Computed values

Crystal  Space group  System  Theory  Average outward displacement of the defect's nearest neighbors [Å]  Largest atomic shift in the host crystal [Å]
rock-salt silver(I) chloride  Fm-3m  neutral vacant Cl site (Vac_Cl), 32-atom supercell  DFT-PBE  -0.736  0.784